Simulation summary

When germanium substituting for silicon (Ge_{Si}) (site 3 of 7) in C₈MoSi₇ in No. 156 (4.76% Ge substitution) is calculated with r²SCAN, the cell length a is 3.094 Å, the cell parameter along the c axis is 20.67 Å, the mean distance between the dopant and its 4 nearest neighbours is 1.963 Å and the relative change in mean atomic volume is 0.584 %.
When iron substituting for nickel (Fe_{Ni}) in tetragonal strontium nickel tungstate (1-in-4 replacement) is calculated with r²SCAN, the cell length a is 5.571 Å, the cell parameter along the c axis is 7.892 Å, the mean distance between the dopant and its 6 nearest neighbours is 2.024 Å and the relative change in mean atomic volume is -0.234 %.
We ran EAM (force field) on Mo₄TaW (100) in No. 65 (8.9 Å thin film) and found that its surface energy per unit area is 2.26 J m⁻².
We ran r²SCAN on a neutral nitrogen interstitial (Nᵢ) in Hf₄N₆TiZr in No. 143 (36-atom supercell) and found that its density of states within about 0.4 eV of the Fermi energy is 0.249 states/eV per atom.
We ran r²SCAN on ordered Ba₀.₅Sr₀.₅Au₂ in No. 191 and found that its volume per atom is 26.8 Å³/atom.
When orthorhombic SnTi₃ is calculated with GGA-PBEsol, the density of states within about 0.2 eV of the Fermi energy is 0.954 states/eV per atom.
When GaHfV in No. 129 is calculated with r²SCAN-L (remark: doubtful: it includes the strain energy of another functional's geometry), the heat of formation is -0.37 eV atom⁻¹.
When the (001) surface plane of marrite (AgAsPbS₃) (10.9 Å thin film) is calculated with rev-vdW-DF2, the EA is 4.00 eV.
When gallium substituting for germanium (Ga_{Ge}) in GeNaO₅Sb in No. 15 (1-in-6 replacement) is calculated with r²SCAN+D3(BJ), the total magnetic moment per cell is 1 μ_B and the maximum atom-resolved spin moment is 0.239 μ_B.
When Ti3Pt4Si4 in Immm is calculated with PET-OMat-S (machine-learned potential), the volume per atom is 15.4 Å³/atom.
When copper substituting for iron (Cu_{Fe}) (site 2 of 2) in Fe₄Mn₃ in No. 146 (1-in-20 replacement) is calculated with HSE, the density of states within about 0.4 eV of the Fermi energy is 0.411 states/eV per atom, the spin polarization near the Fermi level is -36.81 %, the total magnetic moment per cell is 112.6 μ_B and the maximum atom-resolved spin moment is 3.958 μ_B.
When BiO₆SnSr₂ in No. 225 is calculated with HSE, the calculated E_gap is 0.00 eV.
We ran MS1 on arsenic substituting for tin (As_{Sn}) in Sb₂SnTe₄ in No. 166 (1-in-4 replacement) and found that its calculated occupied-unoccupied gap is 0.000 eV.
We ran HSE on Al₆RhZn₂ (10-10) in No. 189 (12.3 Å thin film) and found that its density of states within about 0.2 eV of the Fermi energy is 0.279 states/eV per atom.
We ran r²SCAN+SOC on a neutral Ag-on-Al antisite (site 2 of 2) in Ag2Al in P-62m (27-atom cell) (remark: doubtful) and found that its density of states within about 0.4 eV of the Fermi energy is 0.191 states/eV per atom.
We ran vdW-DF3-opt1 on the (110) surface of IrIn3 in Pnma (13.9 Å film) and found that its vacuum work function is 4.44 eV.